Calculated properties

Compound & Symmetry & Method & Result \\
\hline
MgMn$_{2}$F$_{6}$ & R$\bar{3}$, rhombohedral & r²SCAN+U & average volume per atom 15.0 Å³/atom \\
K2CdI2F2 & I4/mmm & optB86b-vdW & calculated bandgap 2.47 eV \\
LiCa$_{2}$LuSe$_{4}$ & Cmmm, orthorhombic & DFT-HSE06 & calculated bandgap 2.78 eV \\
Mg$_{4}$Pt$_{4}$Ga & I4/mmm, tetragonal & DFT-PBE & average volume per atom 16.3 Å³/atom \\
SbI$_{3}$Cl$_{8}$ & P$\bar{1}$, triclinic & r²SCAN+rVV10 & ρ$_{calc}$ 3.50 g/cm^3; decomposition energy (negative if stable) -14 meV atom⁻¹; cohesive energy per atom 2.07 eV/atom \\
CaRuAsF & P4/nmm, tetragonal & DFT-r2SCAN & average volume per atom 16.6 Å³/atom \\
MgPd$_{2}$Sn & Fm$\bar{3}$m, cubic & DFT-r2SCAN & minimum plasma energy over polarizations 7.56 eV; flat-surface solar absorptance 29 %; localised surface plasmon Q factor (−ε$_{1}$/ε$_{2}$) for 633 nm light 2.30; optical reflectivity at a wavelength of 633 nm 74 %; light transmittance τ$_{v}$ of a layer of thickness 10 nm under daylight illumination 74 %; reflectance difference between polarizations at 633 nm 0 points \\
ScAlO$_{3}$ & R3c, rhombohedral & DFT-PBEsol & total (electronic + ionic) dielectric constant 15.5 \\
Ir$_{2}$S$_{3}$ & Pbcn, orthorhombic & DFT-r2SCAN & calculated bandgap 1.08 eV \\
MgPd$_{2}$Sn$_{2}$ & P$\bar{4}$m2, tetragonal & DFT-PBEsol & average volume per atom 23.2 Å³/atom \\
PbGeBr$_{2}$Cl$_{2}$ & P2$_{1}$, monoclinic & r²SCAN, of the electrons alone, at long wavelengths & birefringence δ 0.107; refractive index n 2.224 \\
delafossite CuFeO2 & R-3m & r²SCAN+U & conduction-band effective mass 1.81 m_0 \\
fluorite-type LaH$_{2}$ & - & DFT-r2SCAN & maximum zone-center phonon frequency without the nonanalytic correction 962 cm⁻¹; lowest optical phonon frequency 808 cm⁻¹; vibrational frequency of hydrogen moving in phase with its own copies 886 cm⁻¹ \\
γ-LiAlO$_{2}$ & - & DFT-r2SCAN & clamped-ion dielectric permittivity ε(∞) 2.61 \\
Cs$_{2}$KSc$_{3}$Hf$_{2}$S$_{10}$ & Cm, monoclinic & DFT-r2SCAN & clamped-ion dielectric permittivity ε(∞) 5.10 \\
ordered CsBr$_{0.5}$Cl$_{2.5}$ & P2/m, monoclinic & r²SCAN+rVV10 & ρ$_{calc}$ 3.47 g/cm^3; decomposition energy (negative if stable) -1 meV atom⁻¹; cohesive energy per atom 2.54 eV/atom \\